Simulation summary

Compound  Space group  System  Method  Result
Ca3Ni3Zn  Cmcm  (041) surface, no spin  r2SCAN+rVV10  γ_surf 0.99 J m⁻²
Hf15SiO32  Im-3m, No. 229  -  DFT-r2SCAN  atomic volume 10.5 Å³ per atom
BiGa24Al7N32  P1  -  r2SCANh  atomic volume 11.3 Å³ per atom
Y2SiO5  C2/c, No. 15  -  DFT-HSE06  atomic volume 14.2 Å³ per atom